Relaxed structures from a DFT study of these cases:
- a 2-atom Zn cluster on Ti(0001)
- a single Zn adatom on Ti(0001)
- a 3-atom Zn cluster on Ti(0001)
- a 4-atom Zn cluster on Ti(0001)
- a 5-atom Zn cluster on Ti(0001)
- a 6-atom Zn cluster on Ti(0001)

They can include metastable forms and reference structures, such as a clean host or a free molecule. Learned potentials proposed many of the starting structures, and made any amorphous part.

A slab (Ti64Zn, net moment 15.3 μB), relaxed in PBEsol with the first 32 atoms held:
65
Lattice="11.6044 0 0 5.8022 10.0497 0 0 0 25.1666" pbc="T T F"
Ti 0 0 1.982
Ti 2.901 0 1.982
Ti 5.802 0 1.982
Ti 8.703 0 1.982
Ti 1.45 2.512 1.982
Ti 4.352 2.512 1.982
Ti 7.253 2.512 1.982
Ti 10.154 2.512 1.982
Ti 2.901 5.025 1.982
Ti 5.802 5.025 1.982
Ti 8.703 5.025 1.982
Ti 11.604 5.025 1.982
Ti 4.352 7.537 1.982
Ti 7.253 7.537 1.982
Ti 10.154 7.537 1.982
Ti 13.055 7.537 1.982
Ti 2.901 1.675 4.273
Ti 5.802 1.675 4.273
Ti 8.703 1.675 4.273
Ti 11.604 1.675 4.273
Ti 4.352 4.187 4.273
Ti 7.253 4.187 4.273
Ti 10.154 4.187 4.273
Ti 13.055 4.187 4.273
Ti 5.802 6.7 4.273
Ti 8.703 6.7 4.273
Ti 11.604 6.7 4.273
Ti 14.506 6.7 4.273
Ti 7.253 9.212 4.273
Ti 10.154 9.212 4.273
Ti 13.055 9.212 4.273
Ti 15.956 9.212 4.273
Ti 4.387 2.457 6.646
Ti 7.228 2.46 6.645
Ti 5.808 5.032 6.58
Ti 7.327 7.546 6.639
Ti 15.893 7.547 6.636
Ti 2.856 0.032 6.656
Ti 5.808 0.021 6.669
Ti 8.759 0.033 6.656
Ti 1.527 2.554 6.657
Ti 10.09 2.554 6.659
Ti 11.609 4.959 6.654
Ti 8.751 5.076 6.656
Ti 14.469 5.078 6.653
Ti 10.145 7.535 6.664
Ti 13.076 7.533 6.669
Ti 5.808 9.966 6.671
Ti 11.609 1.679 8.706
Ti 4.342 4.183 8.722
Ti 7.268 4.183 8.725
Ti 5.804 6.732 8.713
Ti 2.912 1.674 8.838
Ti 8.696 1.675 8.836
Ti 10.164 4.192 8.847
Ti 13.053 4.191 8.844
Ti 11.606 6.679 8.769
Ti 7.271 9.204 8.846
Ti 10.144 9.22 8.778
Ti 13.072 9.222 8.78
Ti 15.944 9.202 8.844
Ti 5.807 1.692 8.896
Ti 8.691 6.695 8.89
Ti 14.532 6.693 8.892
Zn 5.801 5.071 10.748

A slab (Ti64Zn, net moment 15.3 μB), relaxed in PBEsol with the first 32 atoms held:
65
Lattice="11.6044 0 0 5.8022 10.0497 0 0 0 25.1666" pbc="T T F"
Ti 0 0 1.982
Ti 2.901 0 1.982
Ti 5.802 0 1.982
Ti 8.703 0 1.982
Ti 1.45 2.512 1.982
Ti 4.352 2.512 1.982
Ti 7.253 2.512 1.982
Ti 10.154 2.512 1.982
Ti 2.901 5.025 1.982
Ti 5.802 5.025 1.982
Ti 8.703 5.025 1.982
Ti 11.604 5.025 1.982
Ti 4.352 7.537 1.982
Ti 7.253 7.537 1.982
Ti 10.154 7.537 1.982
Ti 13.055 7.537 1.982
Ti 2.901 1.675 4.273
Ti 5.802 1.675 4.273
Ti 8.703 1.675 4.273
Ti 11.604 1.675 4.273
Ti 4.352 4.187 4.273
Ti 7.253 4.187 4.273
Ti 10.154 4.187 4.273
Ti 13.055 4.187 4.273
Ti 5.802 6.7 4.273
Ti 8.703 6.7 4.273
Ti 11.604 6.7 4.273
Ti 14.506 6.7 4.273
Ti 7.253 9.212 4.273
Ti 10.154 9.212 4.273
Ti 13.055 9.212 4.273
Ti 15.956 9.212 4.273
Ti 5.732 0.049 6.648
Ti 7.248 2.428 6.63
Ti 13.049 2.511 6.644
Ti 5.787 5.024 6.63
Ti 8.715 4.988 6.604
Ti 13.066 7.453 6.649
Ti 7.219 7.564 6.609
Ti 10.258 7.598 6.615
Ti 15.889 7.57 6.634
Ti 8.769 0.036 6.651
Ti 4.382 2.547 6.676
Ti 10.143 2.55 6.687
Ti 2.939 5.027 6.675
Ti 11.54 5.037 6.687
Ti 5.83 10.029 6.685
Ti 8.684 9.984 6.685
Ti 7.251 4.172 8.737
Ti 8.728 6.716 8.661
Ti 13.047 9.209 8.697
Ti 2.9 1.667 8.761
Ti 8.697 1.679 8.84
Ti 11.606 1.679 8.792
Ti 13.046 4.189 8.768
Ti 5.795 6.704 8.759
Ti 14.51 6.697 8.846
Ti 15.96 9.206 8.835
Ti 5.803 1.676 8.85
Ti 4.378 4.203 8.871
Ti 10.09 4.221 8.897
Ti 11.605 6.712 8.858
Ti 7.249 9.149 8.893
Ti 10.164 9.206 8.86
Zn 7.444 5.917 10.765

A slab (Ti64Zn, net moment 3.8 μB), relaxed in r2SCAN+rVV10 with the first 32 atoms held:
65
Lattice="11.712 0 0 5.856 10.1429 0 0 0 25.4" pbc="T T F"
Ti 0 0 2
Ti 2.928 0 2
Ti 5.856 0 2
Ti 8.784 0 2
Ti 1.464 2.535 2
Ti 4.392 2.535 2
Ti 7.32 2.535 2
Ti 10.248 2.535 2
Ti 2.928 5.072 2
Ti 5.856 5.072 2
Ti 8.784 5.072 2
Ti 11.712 5.072 2
Ti 4.392 7.607 2
Ti 7.32 7.607 2
Ti 10.248 7.607 2
Ti 13.176 7.607 2
Ti 2.928 1.691 4.313
Ti 5.856 1.691 4.313
Ti 8.784 1.691 4.313
Ti 11.712 1.691 4.313
Ti 4.392 4.226 4.313
Ti 7.32 4.226 4.313
Ti 10.248 4.226 4.313
Ti 13.176 4.226 4.313
Ti 5.856 6.762 4.313
Ti 8.784 6.762 4.313
Ti 11.712 6.762 4.313
Ti 14.64 6.762 4.313
Ti 7.32 9.297 4.313
Ti 10.248 9.297 4.313
Ti 13.176 9.297 4.313
Ti 16.104 9.297 4.313
Ti 5.856 5.072 6.678
Ti 2.91 0.007 6.786
Ti 5.856 0.01 6.797
Ti 8.802 0.007 6.786
Ti 4.408 2.511 6.765
Ti 7.303 2.511 6.763
Ti 1.49 2.552 6.778
Ti 10.221 2.553 6.777
Ti 8.799 5.096 6.763
Ti 11.713 5.052 6.787
Ti 14.626 5.095 6.764
Ti 7.342 7.604 6.767
Ti 10.24 7.605 6.795
Ti 13.184 7.604 6.795
Ti 16.081 7.604 6.768
Ti 5.856 10.117 6.776
Ti 11.711 1.692 8.931
Ti 4.394 4.227 8.89
Ti 7.32 4.227 8.887
Ti 5.857 6.753 8.902
Ti 2.952 1.696 8.988
Ti 5.856 1.73 9.043
Ti 8.761 1.696 8.987
Ti 10.231 4.245 8.99
Ti 13.193 4.244 8.99
Ti 8.75 6.742 9.038
Ti 14.672 6.742 9.037
Ti 11.712 6.759 8.975
Ti 7.324 9.274 8.988
Ti 10.243 9.303 8.978
Ti 13.18 9.302 8.977
Ti 16.101 9.275 8.989
Zn 5.863 5.043 10.917

A slab (Ti64Zn, net moment 4.6 μB), relaxed in RPBE with the first 32 atoms held:
65
Lattice="11.8676 0 0 5.9338 10.2777 0 0 0 25.7376" pbc="T T F"
Ti 0 0 2.027
Ti 2.967 0 2.027
Ti 5.934 0 2.027
Ti 8.9 0 2.027
Ti 1.483 2.569 2.027
Ti 4.451 2.569 2.027
Ti 7.418 2.569 2.027
Ti 10.384 2.569 2.027
Ti 2.967 5.139 2.027
Ti 5.934 5.139 2.027
Ti 8.9 5.139 2.027
Ti 11.867 5.139 2.027
Ti 4.451 7.708 2.027
Ti 7.418 7.708 2.027
Ti 10.384 7.708 2.027
Ti 13.351 7.708 2.027
Ti 2.967 1.713 4.37
Ti 5.934 1.713 4.37
Ti 8.9 1.713 4.37
Ti 11.867 1.713 4.37
Ti 4.451 4.282 4.37
Ti 7.418 4.282 4.37
Ti 10.384 4.282 4.37
Ti 13.351 4.282 4.37
Ti 5.934 6.852 4.37
Ti 8.9 6.852 4.37
Ti 11.867 6.852 4.37
Ti 14.835 6.852 4.37
Ti 7.418 9.421 4.37
Ti 10.384 9.421 4.37
Ti 13.351 9.421 4.37
Ti 16.318 9.421 4.37
Ti 2.947 0.01 6.83
Ti 5.934 0.014 6.842
Ti 8.921 0.01 6.83
Ti 4.472 2.542 6.814
Ti 7.397 2.541 6.813
Ti 1.512 2.587 6.824
Ti 10.355 2.588 6.825
Ti 5.933 5.14 6.756
Ti 11.868 5.112 6.831
Ti 8.917 5.17 6.813
Ti 14.821 5.169 6.814
Ti 7.45 7.705 6.816
Ti 10.371 7.702 6.841
Ti 13.365 7.702 6.842
Ti 16.287 7.705 6.815
Ti 5.935 10.246 6.826
Ti 2.981 1.716 9.036
Ti 8.887 1.716 9.036
Ti 11.869 1.715 8.983
Ti 4.447 4.279 8.968
Ti 7.422 4.278 8.966
Ti 10.374 4.292 9.042
Ti 13.363 4.291 9.041
Ti 11.867 6.845 9.024
Ti 5.934 6.856 8.973
Ti 7.422 9.407 9.042
Ti 10.379 9.424 9.026
Ti 13.357 9.424 9.026
Ti 16.315 9.406 9.041
Ti 5.935 1.736 9.096
Ti 8.883 6.841 9.093
Ti 14.855 6.841 9.093
Zn 5.939 5.128 11.082

A slab (Ti64Zn2, net moment 14.5 μB), relaxed in PBEsol with the first 32 atoms held:
66
Lattice="11.6044 0 0 5.8022 10.0497 0 0 0 25.1666" pbc="T T F"
Ti 0 0 1.982
Ti 2.901 0 1.982
Ti 5.802 0 1.982
Ti 8.703 0 1.982
Ti 1.45 2.512 1.982
Ti 4.352 2.512 1.982
Ti 7.253 2.512 1.982
Ti 10.154 2.512 1.982
Ti 2.901 5.025 1.982
Ti 5.802 5.025 1.982
Ti 8.703 5.025 1.982
Ti 11.604 5.025 1.982
Ti 4.352 7.537 1.982
Ti 7.253 7.537 1.982
Ti 10.154 7.537 1.982
Ti 13.055 7.537 1.982
Ti 2.901 1.675 4.273
Ti 5.802 1.675 4.273
Ti 8.703 1.675 4.273
Ti 11.604 1.675 4.273
Ti 4.352 4.187 4.273
Ti 7.253 4.187 4.273
Ti 10.154 4.187 4.273
Ti 13.055 4.187 4.273
Ti 5.802 6.7 4.273
Ti 8.703 6.7 4.273
Ti 11.604 6.7 4.273
Ti 14.506 6.7 4.273
Ti 7.253 9.212 4.273
Ti 10.154 9.212 4.273
Ti 13.055 9.212 4.273
Ti 15.956 9.212 4.273
Ti 2.949 0.017 6.637
Ti 4.365 2.464 6.637
Ti 5.823 4.997 6.581
Ti 14.517 5.078 6.643
Ti 7.29 7.532 6.583
Ti 17.37 10.012 6.642
Ti 8.755 0.007 6.672
Ti 1.515 2.478 6.689
Ti 7.24 2.48 6.661
Ti 10.146 2.553 6.66
Ti 8.704 5.031 6.665
Ti 11.57 5.007 6.659
Ti 13.072 7.496 6.669
Ti 10.171 7.566 6.662
Ti 15.909 7.566 6.659
Ti 11.615 10.046 6.672
Ti 4.331 4.158 8.728
Ti 5.796 6.703 8.72
Ti 7.269 9.245 8.729
Ti 8.712 1.672 8.816
Ti 11.589 1.673 8.776
Ti 7.238 4.173 8.807
Ti 13.049 4.201 8.781
Ti 8.706 6.721 8.814
Ti 11.611 6.693 8.81
Ti 13.076 9.201 8.78
Ti 2.929 1.66 8.878
Ti 5.802 1.671 8.865
Ti 10.146 4.192 8.853
Ti 14.528 6.681 8.899
Ti 10.157 9.218 8.864
Ti 15.988 9.203 8.903
Zn 5.624 5.19 10.79
Zn 7.007 7.613 10.793

A slab (Ti64Zn2, net moment 15.1 μB), relaxed in PBEsol with the first 32 atoms held:
66
Lattice="11.6044 0 0 5.8022 10.0497 0 0 0 25.1666" pbc="T T F"
Ti 0 0 1.982
Ti 2.901 0 1.982
Ti 5.802 0 1.982
Ti 8.703 0 1.982
Ti 1.45 2.512 1.982
Ti 4.352 2.512 1.982
Ti 7.253 2.512 1.982
Ti 10.154 2.512 1.982
Ti 2.901 5.025 1.982
Ti 5.802 5.025 1.982
Ti 8.703 5.025 1.982
Ti 11.604 5.025 1.982
Ti 4.352 7.537 1.982
Ti 7.253 7.537 1.982
Ti 10.154 7.537 1.982
Ti 13.055 7.537 1.982
Ti 2.901 1.675 4.273
Ti 5.802 1.675 4.273
Ti 8.703 1.675 4.273
Ti 11.604 1.675 4.273
Ti 4.352 4.187 4.273
Ti 7.253 4.187 4.273
Ti 10.154 4.187 4.273
Ti 13.055 4.187 4.273
Ti 5.802 6.7 4.273
Ti 8.703 6.7 4.273
Ti 11.604 6.7 4.273
Ti 14.506 6.7 4.273
Ti 7.253 9.212 4.273
Ti 10.154 9.212 4.273
Ti 13.055 9.212 4.273
Ti 15.956 9.212 4.273
Ti 2.936 0.05 6.61
Ti 5.854 0.004 6.637
Ti 8.664 0 6.65
Ti 11.539 0.039 6.561
Ti 10.137 2.546 6.649
Ti 8.725 4.979 6.638
Ti 14.461 5.051 6.644
Ti 7.227 7.483 6.609
Ti 10.123 7.556 6.633
Ti 1.492 2.479 6.674
Ti 4.315 2.49 6.694
Ti 7.203 2.544 6.652
Ti 11.576 4.996 6.692
Ti 5.806 5.066 6.692
Ti 4.402 7.516 6.675
Ti 13.068 7.581 6.693
Ti 7.247 9.215 8.66
Ti 5.798 1.671 8.819
Ti 8.681 1.688 8.805
Ti 11.587 1.679 8.775
Ti 4.328 4.202 8.781
Ti 7.254 4.193 8.822
Ti 13.067 4.176 8.812
Ti 8.71 6.683 8.769
Ti 11.584 6.712 8.806
Ti 14.52 6.694 8.813
Ti 10.172 9.215 8.77
Ti 15.943 9.223 8.774
Ti 2.874 1.61 8.935
Ti 10.137 4.184 8.88
Ti 5.845 6.753 8.934
Ti 13.049 9.23 8.884
Zn 8.434 8.528 10.787
Zn 6.038 9.913 10.777

A slab (Ti64Zn2, net moment 15.1 μB), relaxed in PBEsol with the first 32 atoms held:
66
Lattice="11.6044 0 0 5.8022 10.0497 0 0 0 25.1666" pbc="T T F"
Ti 0 0 1.982
Ti 2.901 0 1.982
Ti 5.802 0 1.982
Ti 8.703 0 1.982
Ti 1.45 2.512 1.982
Ti 4.352 2.512 1.982
Ti 7.253 2.512 1.982
Ti 10.154 2.512 1.982
Ti 2.901 5.025 1.982
Ti 5.802 5.025 1.982
Ti 8.703 5.025 1.982
Ti 11.604 5.025 1.982
Ti 4.352 7.537 1.982
Ti 7.253 7.537 1.982
Ti 10.154 7.537 1.982
Ti 13.055 7.537 1.982
Ti 2.901 1.675 4.273
Ti 5.802 1.675 4.273
Ti 8.703 1.675 4.273
Ti 11.604 1.675 4.273
Ti 4.352 4.187 4.273
Ti 7.253 4.187 4.273
Ti 10.154 4.187 4.273
Ti 13.055 4.187 4.273
Ti 5.802 6.7 4.273
Ti 8.703 6.7 4.273
Ti 11.604 6.7 4.273
Ti 14.506 6.7 4.273
Ti 7.253 9.212 4.273
Ti 10.154 9.212 4.273
Ti 13.055 9.212 4.273
Ti 15.956 9.212 4.273
Ti 7.239 2.443 6.641
Ti 5.792 5.022 6.568
Ti 8.747 5.078 6.641
Ti 7.312 7.538 6.643
Ti 15.894 7.556 6.644
Ti 2.872 0.021 6.657
Ti 5.779 0.016 6.664
Ti 8.76 0.034 6.652
Ti 1.5 2.54 6.655
Ti 4.383 2.494 6.655
Ti 10.091 2.553 6.667
Ti 11.608 4.981 6.654
Ti 14.5 5.062 6.657
Ti 10.147 7.541 6.668
Ti 13.066 7.512 6.664
Ti 5.808 9.98 6.665
Ti 11.601 1.674 8.726
Ti 7.264 4.182 8.703
Ti 5.801 6.707 8.715
Ti 2.906 1.672 8.817
Ti 8.696 1.668 8.846
Ti 4.366 4.197 8.765
Ti 10.155 4.202 8.839
Ti 13.053 4.192 8.821
Ti 11.596 6.686 8.788
Ti 7.266 9.204 8.832
Ti 10.139 9.212 8.801
Ti 13.066 9.22 8.758
Ti 15.947 9.211 8.841
Ti 5.806 1.686 8.879
Ti 8.684 6.688 8.888
Ti 14.517 6.698 8.884
Zn 5.913 5.069 10.781
Zn 5.999 5.051 13.252

A slab (Ti64Zn2, net moment 5.8 μB), relaxed in r2SCAN+rVV10 with the first 32 atoms held:
66
Lattice="11.712 0 0 5.856 10.1429 0 0 0 25.4" pbc="T T F"
Ti 0 0 2
Ti 2.928 0 2
Ti 5.856 0 2
Ti 8.784 0 2
Ti 1.464 2.535 2
Ti 4.392 2.535 2
Ti 7.32 2.535 2
Ti 10.248 2.535 2
Ti 2.928 5.072 2
Ti 5.856 5.072 2
Ti 8.784 5.072 2
Ti 11.712 5.072 2
Ti 4.392 7.607 2
Ti 7.32 7.607 2
Ti 10.248 7.607 2
Ti 13.176 7.607 2
Ti 2.928 1.691 4.313
Ti 5.856 1.691 4.313
Ti 8.784 1.691 4.313
Ti 11.712 1.691 4.313
Ti 4.392 4.226 4.313
Ti 7.32 4.226 4.313
Ti 10.248 4.226 4.313
Ti 13.176 4.226 4.313
Ti 5.856 6.762 4.313
Ti 8.784 6.762 4.313
Ti 11.712 6.762 4.313
Ti 14.64 6.762 4.313
Ti 7.32 9.297 4.313
Ti 10.248 9.297 4.313
Ti 13.176 9.297 4.313
Ti 16.104 9.297 4.313
Ti 5.861 5.025 6.675
Ti 7.358 7.616 6.676
Ti 2.962 0.011 6.753
Ti 8.812 0.004 6.804
Ti 1.509 2.504 6.786
Ti 4.395 2.492 6.755
Ti 7.323 2.529 6.784
Ti 10.243 2.553 6.776
Ti 8.746 5.088 6.806
Ti 11.692 5.058 6.776
Ti 14.653 5.101 6.754
Ti 10.249 7.597 6.785
Ti 13.181 7.572 6.805
Ti 16.058 7.628 6.758
Ti 11.735 10.122 6.804
Ti 17.543 10.109 6.754
Ti 5.859 6.754 8.794
Ti 11.702 1.679 8.944
Ti 4.378 4.19 8.884
Ti 13.176 4.232 8.945
Ti 7.339 9.319 8.881
Ti 2.959 1.666 9.008
Ti 5.858 1.697 9.012
Ti 8.777 1.694 8.984
Ti 7.27 4.224 8.993
Ti 10.217 4.239 8.989
Ti 8.752 6.798 8.998
Ti 11.699 6.758 8.984
Ti 10.237 9.284 9.01
Ti 13.212 9.271 8.986
Ti 14.698 6.731 9.057
Ti 16.156 9.254 9.058
Zn 5.612 5.338 10.909
Zn 6.946 7.687 10.91

A slab (Ti64Zn2, net moment 6.3 μB), relaxed in RPBE with the first 32 atoms held:
66
Lattice="11.8676 0 0 5.9338 10.2777 0 0 0 25.7376" pbc="T T F"
Ti 0 0 2.027
Ti 2.967 0 2.027
Ti 5.934 0 2.027
Ti 8.9 0 2.027
Ti 1.483 2.569 2.027
Ti 4.451 2.569 2.027
Ti 7.418 2.569 2.027
Ti 10.384 2.569 2.027
Ti 2.967 5.139 2.027
Ti 5.934 5.139 2.027
Ti 8.9 5.139 2.027
Ti 11.867 5.139 2.027
Ti 4.451 7.708 2.027
Ti 7.418 7.708 2.027
Ti 10.384 7.708 2.027
Ti 13.351 7.708 2.027
Ti 2.967 1.713 4.37
Ti 5.934 1.713 4.37
Ti 8.9 1.713 4.37
Ti 11.867 1.713 4.37
Ti 4.451 4.282 4.37
Ti 7.418 4.282 4.37
Ti 10.384 4.282 4.37
Ti 13.351 4.282 4.37
Ti 5.934 6.852 4.37
Ti 8.9 6.852 4.37
Ti 11.867 6.852 4.37
Ti 14.835 6.852 4.37
Ti 7.418 9.421 4.37
Ti 10.384 9.421 4.37
Ti 13.351 9.421 4.37
Ti 16.318 9.421 4.37
Ti 3.003 0.008 6.806
Ti 1.53 2.543 6.831
Ti 4.46 2.532 6.806
Ti 7.401 2.554 6.829
Ti 10.378 2.604 6.826
Ti 5.951 5.122 6.753
Ti 8.89 5.144 6.838
Ti 11.835 5.123 6.826
Ti 14.848 5.179 6.806
Ti 7.44 7.697 6.754
Ti 10.384 7.724 6.831
Ti 13.368 7.673 6.844
Ti 16.29 7.723 6.82
Ti 17.772 10.243 6.806
Ti 14.873 10.276 6.844
Ti 11.876 10.27 6.853
Ti 8.896 1.72 9.025
Ti 11.862 1.709 8.992
Ti 4.442 4.26 8.953
Ti 7.394 4.273 9.037
Ti 13.352 4.288 8.993
Ti 5.936 6.849 8.959
Ti 11.857 6.849 9.027
Ti 8.893 6.873 9.041
Ti 7.431 9.434 8.952
Ti 13.371 9.408 9.025
Ti 2.986 1.7 9.058
Ti 5.929 1.72 9.077
Ti 10.371 4.288 9.055
Ti 14.875 6.836 9.098
Ti 10.374 9.418 9.077
Ti 16.351 9.391 9.099
Zn 5.729 5.286 11.095
Zn 7.181 7.813 11.097

A slab (Ti64Zn2, net moment 3.8 μB), relaxed in r2SCAN+rVV10 with the first 32 atoms held:
66
Lattice="11.712 0 0 5.856 10.1429 0 0 0 25.4" pbc="T T F"
Ti 0 0 2
Ti 2.928 0 2
Ti 5.856 0 2
Ti 8.784 0 2
Ti 1.464 2.535 2
Ti 4.392 2.535 2
Ti 7.32 2.535 2
Ti 10.248 2.535 2
Ti 2.928 5.072 2
Ti 5.856 5.072 2
Ti 8.784 5.072 2
Ti 11.712 5.072 2
Ti 4.392 7.607 2
Ti 7.32 7.607 2
Ti 10.248 7.607 2
Ti 13.176 7.607 2
Ti 2.928 1.691 4.313
Ti 5.856 1.691 4.313
Ti 8.784 1.691 4.313
Ti 11.712 1.691 4.313
Ti 4.392 4.226 4.313
Ti 7.32 4.226 4.313
Ti 10.248 4.226 4.313
Ti 13.176 4.226 4.313
Ti 5.856 6.762 4.313
Ti 8.784 6.762 4.313
Ti 11.712 6.762 4.313
Ti 14.64 6.762 4.313
Ti 7.32 9.297 4.313
Ti 10.248 9.297 4.313
Ti 13.176 9.297 4.313
Ti 16.104 9.297 4.313
Ti 5.849 5.068 6.662
Ti 2.904 0.015 6.786
Ti 5.844 0.01 6.787
Ti 8.814 0.019 6.789
Ti 4.41 2.522 6.768
Ti 7.309 2.493 6.761
Ti 1.491 2.552 6.771
Ti 10.205 2.558 6.777
Ti 11.712 5.041 6.786
Ti 8.807 5.104 6.76
Ti 14.633 5.095 6.77
Ti 7.355 7.605 6.76
Ti 10.239 7.605 6.793
Ti 13.183 7.593 6.786
Ti 16.063 7.617 6.763
Ti 5.854 10.098 6.775
Ti 11.707 1.689 8.915
Ti 4.409 4.236 8.909
Ti 7.319 4.227 8.866
Ti 5.857 6.758 8.871
Ti 2.953 1.701 8.984
Ti 5.853 1.728 9.035
Ti 8.76 1.7 8.999
Ti 10.225 4.243 8.992
Ti 13.197 4.242 8.986
Ti 8.745 6.74 9.045
Ti 14.672 6.741 9.038
Ti 11.705 6.753 8.969
Ti 7.324 9.269 8.987
Ti 10.237 9.297 8.974
Ti 13.176 9.299 8.958
Ti 16.1 9.272 8.996
Zn 5.921 5.1 10.909
Zn 6.05 5.241 13.358

A slab (Ti64Zn2, net moment 4.5 μB), relaxed in RPBE with the first 32 atoms held:
66
Lattice="11.8676 0 0 5.9338 10.2777 0 0 0 25.7376" pbc="T T F"
Ti 0 0 2.027
Ti 2.967 0 2.027
Ti 5.934 0 2.027
Ti 8.9 0 2.027
Ti 1.483 2.569 2.027
Ti 4.451 2.569 2.027
Ti 7.418 2.569 2.027
Ti 10.384 2.569 2.027
Ti 2.967 5.139 2.027
Ti 5.934 5.139 2.027
Ti 8.9 5.139 2.027
Ti 11.867 5.139 2.027
Ti 4.451 7.708 2.027
Ti 7.418 7.708 2.027
Ti 10.384 7.708 2.027
Ti 13.351 7.708 2.027
Ti 2.967 1.713 4.37
Ti 5.934 1.713 4.37
Ti 8.9 1.713 4.37
Ti 11.867 1.713 4.37
Ti 4.451 4.282 4.37
Ti 7.418 4.282 4.37
Ti 10.384 4.282 4.37
Ti 13.351 4.282 4.37
Ti 5.934 6.852 4.37
Ti 8.9 6.852 4.37
Ti 11.867 6.852 4.37
Ti 14.835 6.852 4.37
Ti 7.418 9.421 4.37
Ti 10.384 9.421 4.37
Ti 13.351 9.421 4.37
Ti 16.318 9.421 4.37
Ti 5.924 5.135 6.738
Ti 2.94 0.016 6.824
Ti 5.916 0.019 6.836
Ti 8.944 0.026 6.825
Ti 7.402 2.515 6.81
Ti 1.527 2.594 6.818
Ti 4.477 2.553 6.818
Ti 10.325 2.602 6.823
Ti 11.868 5.101 6.823
Ti 8.93 5.183 6.809
Ti 14.83 5.17 6.82
Ti 7.464 7.704 6.811
Ti 10.37 7.705 6.839
Ti 13.365 7.685 6.836
Ti 16.268 7.717 6.812
Ti 5.934 10.214 6.822
Ti 7.419 4.281 8.945
Ti 2.981 1.717 9.034
Ti 11.863 1.711 8.957
Ti 4.464 4.29 8.988
Ti 10.373 4.295 9.044
Ti 13.361 4.292 9.035
Ti 5.934 6.85 8.954
Ti 11.862 6.84 9.021
Ti 7.423 9.403 9.04
Ti 10.372 9.423 9.028
Ti 13.358 9.426 9.004
Ti 16.313 9.406 9.048
Ti 5.933 1.732 9.092
Ti 8.885 1.717 9.052
Ti 8.88 6.84 9.1
Ti 14.851 6.841 9.094
Zn 6.007 5.164 11.092
Zn 5.952 5.131 13.718

A slab (Ti64Zn3, net moment 14.7 μB), relaxed in PBEsol with the first 32 atoms held:
67
Lattice="11.6044 0 0 5.8022 10.0497 0 0 0 25.1666" pbc="T T F"
Ti 0 0 1.982
Ti 2.901 0 1.982
Ti 5.802 0 1.982
Ti 8.703 0 1.982
Ti 1.45 2.512 1.982
Ti 4.352 2.512 1.982
Ti 7.253 2.512 1.982
Ti 10.154 2.512 1.982
Ti 2.901 5.025 1.982
Ti 5.802 5.025 1.982
Ti 8.703 5.025 1.982
Ti 11.604 5.025 1.982
Ti 4.352 7.537 1.982
Ti 7.253 7.537 1.982
Ti 10.154 7.537 1.982
Ti 13.055 7.537 1.982
Ti 2.901 1.675 4.273
Ti 5.802 1.675 4.273
Ti 8.703 1.675 4.273
Ti 11.604 1.675 4.273
Ti 4.352 4.187 4.273
Ti 7.253 4.187 4.273
Ti 10.154 4.187 4.273
Ti 13.055 4.187 4.273
Ti 5.802 6.7 4.273
Ti 8.703 6.7 4.273
Ti 11.604 6.7 4.273
Ti 14.506 6.7 4.273
Ti 7.253 9.212 4.273
Ti 10.154 9.212 4.273
Ti 13.055 9.212 4.273
Ti 15.956 9.212 4.273
Ti 0.008 0.005 6.648
Ti 4.301 2.485 6.594
Ti 7.296 2.558 6.637
Ti 5.863 5.039 6.637
Ti 14.463 5.061 6.551
Ti 13.008 7.507 6.626
Ti 11.612 9.994 6.552
Ti 2.916 0.041 6.692
Ti 8.68 0.012 6.681
Ti 1.492 2.503 6.691
Ti 10.178 2.496 6.681
Ti 8.691 5.019 6.669
Ti 11.578 5.043 6.669
Ti 4.346 7.513 6.683
Ti 10.157 7.511 6.67
Ti 7.25 7.569 6.68
Ti 5.835 1.63 8.667
Ti 4.328 4.238 8.669
Ti 11.621 1.667 8.829
Ti 10.138 4.179 8.818
Ti 13.067 4.215 8.799
Ti 8.687 6.692 8.816
Ti 14.472 6.696 8.793
Ti 7.254 9.232 8.829
Ti 10.186 9.212 8.806
Ti 13.038 9.184 8.787
Ti 15.983 9.229 8.807
Ti 8.683 1.678 8.878
Ti 7.219 4.168 8.892
Ti 5.795 6.681 8.876
Ti 11.602 6.699 8.915
Ti 2.961 1.711 8.951
Zn 5.877 0.321 10.809
Zn 5.038 2.907 10.776
Zn 3.202 4.911 10.809

A slab (Ti64Zn3, net moment 13.9 μB), relaxed in PBEsol with the first 32 atoms held:
67
Lattice="11.6044 0 0 5.8022 10.0497 0 0 0 25.1666" pbc="T T F"
Ti 0 0 1.982
Ti 2.901 0 1.982
Ti 5.802 0 1.982
Ti 8.703 0 1.982
Ti 1.45 2.512 1.982
Ti 4.352 2.512 1.982
Ti 7.253 2.512 1.982
Ti 10.154 2.512 1.982
Ti 2.901 5.025 1.982
Ti 5.802 5.025 1.982
Ti 8.703 5.025 1.982
Ti 11.604 5.025 1.982
Ti 4.352 7.537 1.982
Ti 7.253 7.537 1.982
Ti 10.154 7.537 1.982
Ti 13.055 7.537 1.982
Ti 2.901 1.675 4.273
Ti 5.802 1.675 4.273
Ti 8.703 1.675 4.273
Ti 11.604 1.675 4.273
Ti 4.352 4.187 4.273
Ti 7.253 4.187 4.273
Ti 10.154 4.187 4.273
Ti 13.055 4.187 4.273
Ti 5.802 6.7 4.273
Ti 8.703 6.7 4.273
Ti 11.604 6.7 4.273
Ti 14.506 6.7 4.273
Ti 7.253 9.212 4.273
Ti 10.154 9.212 4.273
Ti 13.055 9.212 4.273
Ti 15.956 9.212 4.273
Ti 5.794 0.056 6.546
Ti 2.844 0.001 6.647
Ti 8.831 0.06 6.637
Ti 7.274 2.404 6.622
Ti 5.814 5.044 6.649
Ti 8.707 4.954 6.564
Ti 10.241 7.539 6.579
Ti 7.221 7.605 6.612
Ti 1.494 2.54 6.664
Ti 4.407 2.505 6.718
Ti 10.143 2.575 6.699
Ti 2.935 5.041 6.662
Ti 11.519 5.043 6.717
Ti 13.028 7.434 6.663
Ti 15.87 7.567 6.678
Ti 5.838 10.016 6.679
Ti 8.646 6.648 8.63
Ti 7.226 4.121 8.715
Ti 10.189 9.233 8.69
Ti 13.094 9.227 8.656
Ti 11.618 1.686 8.775
Ti 4.354 4.221 8.845
Ti 13.039 4.225 8.79
Ti 5.81 6.709 8.816
Ti 5.846 1.614 8.88
Ti 2.906 1.66 8.858
Ti 8.72 1.665 8.895
Ti 10.053 4.249 8.938
Ti 14.483 6.692 8.881
Ti 7.296 9.158 8.934
Ti 15.995 9.214 8.859
Ti 11.572 6.755 8.96
Zn 7.722 5.786 10.784
Zn 9.497 7.81 10.772
Zn 11.531 9.62 10.788
